Computed values

| Compound | Symmetry | Method | ε1 at 633 nm | Dielectric loss factor ε″ at 633 nm wavelength |
|---|---|---|---|---|
| ScZr3Ti2 | P-62m | r2SCAN | 1.3 | 25 |
| Zr4CuInC2 | P-6m2 | r2SCAN | 1.7 | 13 |
| HfNbMo4 | Cmmm | r2SCAN | 1.2 | 30 |
| LaAuIn5 | P4/mmm | r2SCAN | -16 | 24 |
| Ca3ZnAl3 | C2/m | r2SCAN | -8.0 | 16 |
| AgBiGeTe3 | Imm2 | r2SCAN+rVV10 | -19 | 54 |
| Au4GaBi2Sb | P2/m | r2SCAN | -27 | 22 |
| Pd2ZrGe | Cmcm | r2SCAN | 4.3 | 23 |
| Ba2GeSi2 | C2/m | r2SCAN | 3.3 | 13 |
| KPtSn3 | I4mm | r2SCAN | -6.0 | 13 |
| Ni4AuIn | F-43m | r2SCAN | -10 | 17 |
| HfZn2Ge | P4/mmm | r2SCAN | 4.3 | 21 |
| Co6AlSi | P4/mmm | r2SCAN | -6.7 | 30 |
| Rh4CuGa5 | P4/mmm | r2SCAN | -1.3 | 18 |
| LaRh2PtB | P4/mmm | r2SCAN | 9.2 | 27 |
| MnFe3 | Pm-3n | r2SCAN | -5.9 | 27 |
| Ti2RhPtCu2Al2 | P-4m2 | r2SCAN | -2.0 | 21 |
| CaNiGa3 | Cmcm | r2SCAN | -5.4 | 20 |
| Ca3PtAu2 | Cmmm | r2SCAN | -6.2 | 15 |
| LaNiC | P42/mmc | r2SCAN | 3.6 | 12 |
| BiNb3Te3 | P63/m | r2SCAN+rVV10 | 7.9 | 15 |
| Y3ScMg4 | P4/mmm | r2SCAN | -2.6 | 17 |
| SrMgAg4Al2 | R-3m | r2SCAN | -12 | 8.5 |
| CaMgIn3 | I-4m2 | r2SCAN | 0.33 | 31 |
| FeCoRhGa | F-43m | r2SCAN | 13 | 40 |
| Zr6AuIn | Pm-3 | r2SCAN | -19 | 24 |
| NiPS | P213 | r2SCAN | 9.8 | 12 |
| SrPdCu2 | Pmmn | r2SCAN | -4.2 | 11 |
| YbHfP2 | R-3m | r2SCAN | 6.0 | 11 |
| Y3Ir2PdAl3 | P-62m | r2SCAN | -2.3 | 13 |
| La2YAl2 | P4/mbm | r2SCAN | -0.24 | 12 |
| Y2Mg2Fe | I4/mmm | r2SCAN | -5.3 | 17 |